DFT results

formula  space group  case  functional  remark  result
reaction RuOF4(g) + 1/3 (CH3)3CNH2(g) → Ru(s) + 2/3 CF2O(g) + 1/3 HCN(g) + 1/3 CO(g) + 1/3 H2(g) + 8/3 HF(g)  -  -  RPBE//rev-vdW-DF2  this method missed its lab check, putting depositions too far uphill  electronic energy change of the reaction, ΔE -1.73 eV; ΔG_rxn (200 °C, each gas at 1 bar) -3.93 eV; ΔG_rxn (300 °C, each gas at 1 bar) -4.34 eV; ΔG_rxn (400 °C, each gas at 1 bar) -4.76 eV
amorphous InGaZnO4  -  O atom (bonded to 2 Ga and 1 Zn; 3.92 Å from the defect) at an O vacancy (charge 0; the missing O was bonded to 1 Ga and 3 Zn; nearest metals Zn at 1.7 Å, Zn at 1.8 Å, Ga at 1.8 Å, Zn at 2.6 Å and In at 3.4 Å)  HSE06 on r2SCAN geometries  such values missed their lab check; a learned potential made the glass  electric quadrupole coupling constant C_Q of the O-17 nucleus 3.66 MHz
amorphous SiO₂ surface with an OH density of 4.1 nm⁻²  -  reaction C6H15OSi* + H* → C6H16OSi at a full inhibitor layer of (tert-butyl)(dimethylamino)dimethylsilane (bound by SiMe2(tBu)(NMe2) + H* → SiC6H15* + C2H7N; 2.1 per nm²), 1.45 nm² cell  transition-state theory on optB88-vdW//r2SCAN+rVV10  r2SCAN+rVV10 missed its lab check on layers' densities and losses; one patch of a glass that a learned potential made; the products lie above the transition state; the slab has a lower form  Ea(forward, 250 °C) in the Arrhenius rate law 1.23 eV; log10 of the forward rate coefficient in s⁻¹ at 250 °C 1.0
Cu2O(100) with 5.6 bridging OH per nm² (a model of copper's native oxide)  -  WCl5 adsorbed, 1.43 nm² cell  r2SCAN+rVV10  a lower, reacted state exists; an electron probably moves on adsorption; includes a rearrangement of the surface  shortest W–O distance between the molecule and the surface (W in the molecule, O in the surface) 2.00 Å; shortest Cl–Cu distance between the molecule and the surface (Cl in the molecule, Cu in the surface) 2.35 Å; shortest Cl–H distance between the molecule and the surface (Cl in the molecule, H in the surface) 2.41 Å; relative lengthening of the molecule's most elongated W-Cl bond upon adsorption 9 %; Q_Bader(adsorbate) -0.80 e
non-crystalline In–Ga–Zn oxide with [In]:[Ga]:[Zn] = 4:2:3  -  O atom (neighbours In at 2.07 Å (which has 5 O), In at 2.12 Å (6 O), In at 2.14 Å (6 O)), defect-free, quenched sample 3, 1 eV broadening, energy scale calibrated to ZnO's measured peak  r2SCAN with a full core hole  such values missed their lab check; a learned potential made the glass  oxygen K-edge photoabsorption onset (defined by σ reaching 0.25 Mb) 531.22 eV; absorption-weighted mean photon energy ⟨E⟩ at the O K edge from 528 to 548 eV 538.23 eV; photon energy of the 1st of 3 absorption maxima at the oxygen K edge 532.9 eV; energy of the 2nd of 3 peaks in the O K-edge XANES 538.7 eV; O K-edge absorption peak energy (3rd of 3 peaks) 544.0 eV
layered hexagonal GaN doped with 8.33 cat% Sc, held flat  -  clamped to the wurtzite phase's (0001) plane at -3% biaxial strain, one quasi-random Ga44Sc4N48 cell  GGA-PBEsol  not checked against measurements  ΔE relative to the wurtzite film 616.0 meV per formula unit
entrance-channel complex of the gas-phase TiBr₄ + CH₃OH → Ti(CH₃O)Br₃ + HBr protolysis  -  singlet  r2SCAN-D4//ωB97X-D3(BJ)  not checked against measurements  relative enthalpy at 298 K (vs. separated reactants) -43.0 kJ mol⁻¹
bare (001) face of TiSi₂ in the C54 structure (Strukturbericht notation)  -  (1,3-cyclohexadiene)(p-cymene)ruthenium adsorbed, 1.57 nm² cell, gas at 10 Pa  transition-state theory on r2SCAN+rVV10  not checked against measurements; the adsorbed molecule has a nearly broken bond; the slab has a lower form  common logarithm of the fraction of sites occupied by the intact molecule at equilibrium at 250 °C, disregarding reactions 0.0
intermediate species in the vapor-phase ligand exchange of MoF₅ with AlCl₃ producing MoClF₄ and AlCl₂F  -  doublet, with both the old and the new bonds  ωB97X-V  -  Hirshfeld partial charge summed over the first reactant's atoms 0.06 e; total spin population on the atoms of the first reactant 0.97
bare AlN (112̄0) surface  -  neutral Ga atom on Al's site, 1.07 nm² cell  r2SCAN+rVV10  charges from the smooth valence density  Bader charge of the Ga atom (in the top atomic layer) 1.51 e; Bader charge of the Ga atom (in the second atomic layer) 1.60 e; Bader charge of the Ga atom (in the third atomic layer) 1.59 e; Bader charge of the Ga atom (in the fourth atomic layer) 1.60 e; Bader charge of the Ga atom (in the fifth atomic layer) 1.60 e
Al₅W  P6₃22  Al_W–V_W defect complex  GGA-PBEsol  the same calculation in r2SCAN missed its lab check on diffusion in compounds; its lowest form is Al vacancy plus 2 × Al on W's site  migration barrier perpendicular to the c axis 4.37 eV; activation energy for diffusion in the basal plane (formation + migration), stoichiometric crystal at 300 °C 7.66 eV; activation energy for basal migration, measured from the lowest-lying metastable configuration on the path 4.04 eV; ETS for migration within the ab plane, with the unreconstructed defect as the energy zero 4.19 eV; migration barrier along c 4.41 eV; Q∥c (formation plus migration), stoichiometric crystal at 300 °C 7.70 eV
β-Si₃N₄  -  arsenic interstitial (Asᵢ), charge +2, 1 unpaired electron  r²SCAN  rough, as an atom is too loosely held to be harmonic  on-site force constant of As along the softest direction 1.8 eV/Å²; intermediate principal on-site spring constant k_mid of arsenic 7.2 eV/Å²; on-site force constant of As along the stiffest direction 7.2 eV/Å²